Crystal	Case	Method	Remark	Bader effective charge of Ba, positive for electron loss [e]	net spin magnetization [μB]
Ba_i in amorphous Si2N2O	charge +2 e, most stable site in each amorphous cell, cell-averaged	r2SCAN	a learned potential made the glass	1.65	0.0